Relaxed structures from a DFT study of Cu on Ga's site at the Ga core of the Lomer edge dislocation in GaAs (F-43m)

They can include metastable forms and reference structures, such as a clean host or a free molecule. Learned potentials proposed many of the starting structures, and made any amorphous part.

The defect in the dipole's cell (As280CuGa279, charge -2), relaxed in r2SCAN:
560
Lattice="19.9079 -20.1493 -2.0116 19.9108 20.1493 1.9971 0 0 16.0337" pbc="T T T"
Ga 19.953 -17.998 -0.01
As 22.048 -16.56 -0.011
As 18.091 -16.489 -0.007
Ga 24.439 -12.289 -0.015
Ga 20.45 -12.234 -0.011
Ga 16.549 -12.14 -0.01
Ga 12.634 -11.983 -0.006
As 26.511 -10.892 -0.013
As 22.464 -10.805 -0.011
As 10.616 -10.677 -0.005
As 14.639 -10.677 -0.009
As 18.531 -10.744 -0.013
Ga 8.616 -6.703 0.008
Ga 12.609 -6.686 0.003
Ga 16.477 -6.536 -0.019
Ga 20.368 -6.467 -0.009
Ga 24.388 -6.461 -0.01
Ga 28.485 -6.391 -0.011
Ga 32.563 -6.391 -0.012
As 10.607 -5.412 0.033
As 6.72 -5.24 0.006
As 14.476 -5.187 -0.028
As 18.349 -5.028 -0.009
As 22.319 -5.022 -0.01
As 26.367 -4.977 -0.008
As 34.681 -4.975 -0.015
As 30.524 -4.875 -0.012
Ga 9.403 -1.207 0.044
Ga 11.83 -1.222 0.049
Ga 5.555 -0.818 0
Ga 15.675 -0.814 -0.004
Ga 1.544 -0.734 0
Ga 19.688 -0.734 -0.008
Ga 23.733 -0.696 -0.006
Ga 37.321 -0.693 -0.016
Ga 27.793 -0.627 -0.011
Ga 33.261 -0.626 -0.012
As 19.555 -19.398 1.995
Ga 18.31 -15.08 1.997
Ga 22.26 -15.135 1.994
As 20.34 -13.652 1.997
As 24.348 -13.737 1.993
As 16.481 -13.517 1.995
Ga 22.466 -9.36 1.996
Ga 26.504 -9.402 1.992
Ga 10.617 -9.338 2
Ga 14.635 -9.34 2.001
Ga 18.528 -9.348 1.991
As 8.596 -8.039 2.01
As 12.631 -8.028 2.004
As 16.57 -7.917 1.987
As 20.474 -7.895 1.995
As 24.472 -7.925 1.995
As 28.505 -7.889 1.993
Ga 10.611 -4.039 2.007
Ga 6.833 -3.868 2.005
Ga 14.386 -3.859 2
Ga 18.16 -3.618 1.998
Ga 22.134 -3.589 1.995
Ga 26.233 -3.516 1.996
Ga 34.815 -3.515 1.989
Ga 30.525 -3.371 1.993
As 8.784 -2.526 2.009
As 12.432 -2.521 2.022
As 5.117 -2.213 2.002
As 16.109 -2.209 1.998
As 20.047 -2.141 1.996
As 24.062 -2.117 1.998
As 36.987 -2.114 1.988
As 28.22 -2.012 1.993
As 32.829 -2.011 1.992
Ga 8.188 1.916 2.004
Ga 13.055 1.917 2
Ga 4.06 2.105 2.004
Ga 17.177 2.104 1.997
Ga 21.191 2.147 1.998
Ga 25.107 2.213 1.995
Ga 35.95 2.216 1.991
Ga 28.792 2.669 1.996
Ga 32.264 2.669 1.99
As 10.619 3.108 2
As 6.247 3.471 2.003
As 14.994 3.474 2.001
As 19.097 3.586 2
As 23.054 3.654 1.995
As 26.768 3.927 1.995
As 34.287 3.928 1.99
As 30.528 4.268 1.993
Ga 8.603 7.718 1.999
Ga 12.633 7.719 2.001
Ga 16.708 7.864 1.999
Ga 20.689 7.909 1.996
Ga 24.591 8.002 1.996
Ga 28.511 8.164 1.993
As 10.617 9.239 2
As 14.632 9.258 2.001
As 18.68 9.346 1.997
As 22.606 9.395 1.997
As 26.501 9.463 1.994
Ga 24.631 13.576 1.998
Ga 16.749 13.687 1.998
Ga 20.764 13.677 1.997
As 18.817 15.127 1.998
As 22.783 15.113 1.996
Ga 19.953 -17.997 3.999
As 22.048 -16.56 3.999
As 18.091 -16.488 4.002
Ga 24.439 -12.289 4.002
Ga 20.45 -12.231 4.003
Ga 16.555 -12.145 4.002
Ga 12.635 -11.985 4.004
As 26.511 -10.892 3.997
As 22.465 -10.804 4.003
As 10.618 -10.681 4.005
As 14.645 -10.686 4.003
As 18.531 -10.74 4.002
Ga 8.626 -6.686 4.005
Ga 12.601 -6.679 4.003
Ga 16.499 -6.561 4.002
Ga 20.374 -6.47 4
Ga 24.391 -6.462 3.999
Ga 28.486 -6.391 3.998
Ga 32.563 -6.391 3.997
As 10.61 -5.377 4.005
As 6.72 -5.234 4.006
As 14.503 -5.224 4.003
As 18.356 -5.034 4.002
As 22.324 -5.023 3.999
As 26.368 -4.977 4.001
As 34.68 -4.976 3.994
As 30.524 -4.875 3.997
Ga 9.393 -1.24 4.005
Ga 11.827 -1.233 4.005
Ga 5.552 -0.818 4.006
Ga 15.677 -0.818 4.003
Ga 1.539 -0.735 4.008
Ga 19.691 -0.736 4.001
Ga 23.734 -0.696 4.002
Ga 37.318 -0.693 3.992
Ga 27.794 -0.627 3.998
Ga 33.259 -0.626 3.997
As 7.749 0.53 4.005
As 13.479 0.532 4.003
As 3.679 0.701 4.008
As 17.551 0.7 4.001
As 21.586 0.748 4.003
As 25.61 0.838 3.999
As 35.445 0.842 3.996
As 29.282 1.333 4.001
As 31.772 1.333 3.994
Ga 10.618 4.634 4.004
Ga 6.408 4.917 4.006
Ga 14.831 4.916 4.003
Ga 18.882 5.009 4.003
Ga 22.833 5.062 3.999
Ga 26.678 5.298 4
Ga 34.377 5.301 3.994
Ga 30.529 5.567 3.997
As 8.586 6.214 4.005
As 12.651 6.213 4.004
As 16.797 6.413 4.004
As 20.802 6.489 4
As 24.661 6.625 3.999
As 28.518 6.83 3.997
As 32.538 6.833 3.995
Ga 10.616 10.746 4.004
Ga 14.636 10.748 4.005
Ga 18.674 10.791 4.001
Ga 22.601 10.787 4.001
Ga 26.503 10.799 4.003
As 16.668 12.225 4.002
As 24.557 12.209 4.002
As 12.635 12.261 4.004
As 20.665 12.252 4.001
Ga 22.975 16.528 4
Ga 19.005 16.56 4.002
As 21.091 18.008 4.001
As 19.558 -19.397 6.004
Ga 18.314 -15.081 6.008
Ga 22.267 -15.139 6.006
As 20.345 -13.655 6.008
As 24.358 -13.747 6.007
As 16.483 -13.518 6.008
Ga 22.464 -9.356 6.006
Ga 26.505 -9.401 6.002
Ga 10.617 -9.338 6.008
Ga 14.635 -9.339 6.005
Ga 18.527 -9.346 6.011
As 8.596 -8.039 6.001
As 12.631 -8.027 6.003
As 16.57 -7.917 6.017
As 20.472 -7.893 6.007
As 24.472 -7.924 6.004
As 28.506 -7.889 6.002
Ga 10.611 -4.039 6.002
Ga 6.833 -3.868 6.006
Ga 14.387 -3.859 6.007
Ga 18.161 -3.618 6.005
Ga 22.134 -3.589 6.004
Ga 26.233 -3.516 6.005
Ga 34.815 -3.515 5.998
Ga 30.525 -3.371 6.002
As 8.784 -2.525 6
As 12.432 -2.522 5.987
As 5.117 -2.213 6.01
As 16.109 -2.21 6.006
As 20.047 -2.141 6.005
As 24.062 -2.117 6.007
As 36.987 -2.114 5.997
As 28.22 -2.012 6.002
As 32.829 -2.01 6.001
Ga 8.188 1.916 6.006
Ga 13.055 1.917 6.007
Ga 4.06 2.105 6.011
Ga 17.177 2.104 6.005
Ga 21.191 2.148 6.007
Ga 25.107 2.214 6.003
Ga 35.95 2.217 6
Ga 28.792 2.669 6.005
Ga 32.264 2.67 5.998
As 10.619 3.108 6.009
As 6.246 3.471 6.01
As 14.994 3.474 6.006
As 19.097 3.586 6.007
As 23.054 3.656 6.004
As 26.768 3.927 6.004
As 34.287 3.929 5.999
As 30.528 4.269 6.002
Ga 8.603 7.718 6.01
Ga 12.633 7.719 6.008
Ga 16.708 7.864 6.009
Ga 20.688 7.908 6.005
Ga 24.586 7.996 6.005
Ga 28.512 8.162 6.003
As 10.618 9.239 6.009
As 14.632 9.258 6.009
As 18.68 9.346 6.005
As 22.605 9.393 6.005
As 26.496 9.453 6.003
Ga 24.634 13.581 6.004
Ga 16.748 13.687 6.007
Ga 20.763 13.677 6.006
As 18.816 15.126 6.007
As 22.781 15.113 6.004
Ga 19.964 -17.998 8.008
As 22.064 -16.568 8.01
As 18.099 -16.491 8.012
Ga 24.439 -12.288 8.008
Ga 20.451 -12.233 8.012
Ga 16.549 -12.14 8.012
Ga 12.634 -11.983 8.013
As 26.512 -10.892 8.006
As 22.464 -10.803 8.011
As 10.617 -10.677 8.014
As 14.639 -10.677 8.014
As 18.531 -10.743 8.014
Ga 8.617 -6.703 8.003
Ga 12.609 -6.686 8.005
Ga 16.477 -6.536 8.023
Ga 20.367 -6.466 8.01
Ga 24.388 -6.461 8.008
Ga 28.485 -6.391 8.006
Ga 32.564 -6.391 8.005
As 10.607 -5.411 7.977
As 6.72 -5.24 8.005
As 14.477 -5.187 8.034
As 18.349 -5.027 8.013
As 22.319 -5.021 8.009
As 26.367 -4.976 8.01
As 34.681 -4.975 8.003
As 30.524 -4.875 8.006
Ga 9.404 -1.206 7.966
Ga 11.832 -1.223 7.96
Ga 5.555 -0.818 8.012
Ga 15.675 -0.815 8.009
Ga 1.543 -0.734 8.016
Ga 19.688 -0.734 8.009
Ga 23.733 -0.695 8.011
Ga 37.321 -0.692 8.001
Ga 27.793 -0.627 8.006
Ga 33.261 -0.626 8.006
As 7.745 0.541 8.015
As 13.485 0.534 8.007
As 3.684 0.702 8.017
As 17.55 0.703 8.009
As 21.586 0.748 8.011
As 25.61 0.838 8.007
As 35.448 0.842 8.005
As 29.283 1.332 8.009
As 31.774 1.333 8.003
Ga 10.626 4.636 8.013
Ga 6.421 4.9 8.024
Ga 14.831 4.912 8.014
Ga 18.883 5.009 8.012
Ga 22.834 5.062 8.009
Ga 26.679 5.298 8.009
Ga 34.379 5.3 8.004
Ga 30.53 5.567 8.006
As 8.591 6.212 8.014
As 12.654 6.215 8.011
As 16.797 6.411 8.012
As 20.803 6.49 8.008
As 24.662 6.625 8.011
As 28.519 6.83 8.008
As 32.539 6.832 8.006
Ga 10.617 10.746 8.013
Ga 14.636 10.747 8.014
Ga 18.674 10.79 8.01
Ga 22.601 10.786 8.009
Ga 26.503 10.799 8.004
As 16.668 12.225 8.011
As 24.557 12.208 8.006
As 12.635 12.261 8.013
As 20.665 12.252 8.01
Ga 22.975 16.528 8.008
Ga 19.005 16.56 8.011
As 21.091 18.008 8.01
As 8.791 -2.57 9.933
As 19.586 -19.401 10.012
Ga 18.313 -15.08 10.015
Ga 22.268 -15.139 10.011
As 20.345 -13.656 10.014
As 24.357 -13.744 10.01
As 16.482 -13.518 10.015
Ga 22.462 -9.355 10.014
Ga 26.504 -9.401 10.01
Ga 10.617 -9.334 10.018
Ga 14.626 -9.329 10.018
Ga 18.524 -9.343 10.017
As 8.601 -8.026 10.019
As 12.622 -8.012 10.02
As 16.565 -7.912 10.023
As 20.47 -7.891 10.015
As 24.47 -7.923 10.012
As 28.506 -7.888 10.01
Ga 10.614 -4.088 9.97
Ga 6.811 -3.887 10.014
Ga 14.311 -3.777 10.028
Ga 18.138 -3.609 10.014
Ga 22.125 -3.586 10.012
Ga 26.229 -3.515 10.013
Ga 34.818 -3.514 10.007
Ga 30.525 -3.37 10.01
As 12.312 -2.452 9.987
As 5.125 -2.208 10.021
As 16.089 -2.19 10.024
As 20.035 -2.14 10.014
As 24.057 -2.117 10.015
As 36.993 -2.113 10.005
As 28.218 -2.012 10.01
As 32.831 -2.01 10.01
Ga 8.254 1.902 10.025
Ga 13.082 1.871 10.048
Ga 4.085 2.103 10.021
Ga 17.178 2.106 10.015
Ga 21.192 2.147 10.016
Ga 25.109 2.214 10.012
Ga 35.956 2.217 10.009
Ga 28.794 2.668 10.014
Ga 32.266 2.669 10.007
As 10.644 3.11 10.013
As 6.281 3.446 10.03
As 14.992 3.468 10.014
As 19.099 3.586 10.014
As 23.055 3.654 10.013
As 26.77 3.927 10.013
As 34.291 3.927 10.008
As 30.53 4.267 10.01
Ga 8.605 7.718 10.018
Ga 12.634 7.716 10.018
Ga 16.707 7.861 10.017
Ga 20.689 7.908 10.013
Ga 24.591 8.002 10.014
Ga 28.512 8.164 10.011
As 10.619 9.239 10.017
As 14.632 9.257 10.018
As 18.679 9.344 10.014
As 22.605 9.394 10.014
As 26.501 9.463 10.013
Ga 24.632 13.577 10.009
Ga 16.749 13.687 10.016
Ga 20.764 13.677 10.014
As 18.817 15.127 10.016
As 22.783 15.113 10.013
Ga 19.964 -17.997 12.015
As 22.064 -16.568 12.011
As 18.099 -16.491 12.018
Ga 24.439 -12.288 12.013
Ga 20.451 -12.233 12.017
Ga 16.549 -12.14 12.018
Ga 12.633 -11.984 12.02
As 26.512 -10.892 12.013
As 22.464 -10.803 12.017
As 10.616 -10.677 12.021
As 14.639 -10.679 12.019
As 18.531 -10.744 12.017
Ga 8.634 -6.684 12.022
Ga 12.594 -6.66 12.02
Ga 16.467 -6.523 12.019
Ga 20.363 -6.463 12.017
Ga 24.386 -6.46 12.016
Ga 28.484 -6.391 12.014
Ga 32.563 -6.391 12.013
As 10.604 -5.356 12.021
As 6.722 -5.237 12.022
As 14.467 -5.169 12.02
As 18.344 -5.022 12.019
As 22.316 -5.02 12.016
As 26.365 -4.976 12.018
As 34.681 -4.976 12.01
As 30.524 -4.875 12.014
Ga 9.438 -1.538 12.023
Cu 12.008 -1.389 12.023
Ga 5.646 -0.834 12.023
Ga 15.658 -0.775 12.02
Ga 1.579 -0.736 12.025
Ga 19.689 -0.731 12.018
Ga 23.734 -0.694 12.019
Ga 37.336 -0.693 12.009
Ga 27.793 -0.627 12.014
Ga 33.266 -0.625 12.014
As 7.958 0.458 12.023
As 13.433 0.457 12.021
As 3.753 0.688 12.024
As 17.56 0.706 12.018
As 21.589 0.747 12.02
As 25.612 0.838 12.016
As 35.46 0.84 12.013
As 29.285 1.331 12.017
As 31.776 1.332 12.011
Ga 10.623 4.631 12.022
Ga 6.419 4.907 12.023
Ga 14.832 4.906 12.02
Ga 18.883 5.006 12.02
Ga 22.834 5.063 12.017
Ga 26.679 5.298 12.017
Ga 34.378 5.3 12.012
Ga 30.529 5.567 12.014
As 8.591 6.213 12.022
As 12.654 6.211 12.021
As 16.796 6.408 12.021
As 20.802 6.488 12.017
As 24.663 6.626 12.018
As 28.518 6.83 12.015
As 32.539 6.832 12.014
Ga 10.617 10.746 12.022
Ga 14.636 10.746 12.022
Ga 18.674 10.789 12.018
Ga 22.602 10.787 12.018
Ga 26.509 10.807 12.017
As 16.668 12.224 12.02
As 24.559 12.211 12.016
As 12.635 12.26 12.021
As 20.665 12.251 12.018
Ga 22.978 16.526 12.018
Ga 19.009 16.56 12.02
As 21.099 18.011 12.019
As 19.559 -19.398 14.019
Ga 18.313 -15.081 14.022
Ga 22.268 -15.141 14.016
As 20.345 -13.657 14.02
As 24.358 -13.748 14.013
As 16.482 -13.519 14.021
Ga 22.462 -9.355 14.02
Ga 26.504 -9.401 14.017
Ga 10.617 -9.334 14.025
Ga 14.626 -9.329 14.021
Ga 18.523 -9.343 14.018
As 8.601 -8.026 14.026
As 12.622 -8.012 14.021
As 16.565 -7.912 14.015
As 20.47 -7.891 14.02
As 24.47 -7.923 14.019
As 28.505 -7.888 14.018
Ga 6.81 -3.888 14.031
Ga 14.31 -3.777 14.012
Ga 18.138 -3.61 14.023
Ga 22.125 -3.587 14.021
Ga 26.229 -3.516 14.022
Ga 34.817 -3.514 14.014
Ga 30.525 -3.37 14.018
As 5.124 -2.208 14.025
As 16.089 -2.19 14.015
As 20.035 -2.14 14.021
As 24.057 -2.117 14.023
As 36.993 -2.113 14.013
As 28.218 -2.013 14.019
As 32.831 -2.01 14.017
Ga 8.254 1.902 14.02
Ga 13.082 1.871 13.994
Ga 4.085 2.102 14.027
Ga 17.178 2.106 14.021
Ga 21.192 2.148 14.024
Ga 25.109 2.214 14.02
Ga 35.956 2.217 14.016
Ga 28.794 2.668 14.021
Ga 32.266 2.669 14.015
As 10.644 3.11 14.03
As 6.282 3.445 14.016
As 14.992 3.468 14.026
As 19.099 3.586 14.026
As 23.055 3.655 14.021
As 26.77 3.927 14.021
As 34.29 3.927 14.015
As 30.53 4.268 14.018
Ga 8.605 7.718 14.025
Ga 12.634 7.716 14.025
Ga 16.707 7.861 14.025
Ga 20.689 7.908 14.021
Ga 24.591 8.001 14.022
Ga 28.512 8.164 14.019
As 10.619 9.239 14.026
As 14.632 9.257 14.026
As 18.679 9.344 14.022
As 22.605 9.394 14.022
As 26.5 9.462 14.02
Ga 24.631 13.578 14.02
Ga 16.749 13.686 14.024
Ga 20.763 13.675 14.022
As 18.817 15.126 14.023
As 22.782 15.112 14.021
Ga 10.614 -4.088 14.073
As 8.79 -2.571 14.111
As 12.311 -2.452 14.057
As 7.745 0.541 16.03
As 13.485 0.534 16.034
As 3.684 0.702 16.032
As 17.551 0.702 16.027
As 21.586 0.747 16.028
As 25.61 0.838 16.024
As 35.448 0.842 16.02
As 29.282 1.331 16.026
As 31.773 1.332 16.019
Ga 10.626 4.635 16.03
Ga 6.421 4.9 16.022
Ga 14.831 4.912 16.026
Ga 18.883 5.009 16.029
Ga 22.834 5.063 16.025
Ga 26.679 5.298 16.025
Ga 34.378 5.3 16.019
Ga 30.529 5.567 16.022
As 8.591 6.212 16.029
As 12.654 6.214 16.031
As 16.797 6.411 16.03
As 20.803 6.489 16.026
As 24.663 6.627 16.026
As 28.518 6.83 16.023
As 32.538 6.832 16.021
Ga 10.617 10.746 16.029
Ga 14.636 10.746 16.03
Ga 18.674 10.79 16.026
Ga 22.602 10.787 16.026
Ga 26.509 10.807 16.023
As 16.668 12.224 16.028
As 24.559 12.211 16.025
As 12.635 12.261 16.029
As 20.665 12.251 16.026
Ga 22.978 16.526 16.024
Ga 19.009 16.56 16.027
As 21.099 18.01 16.025
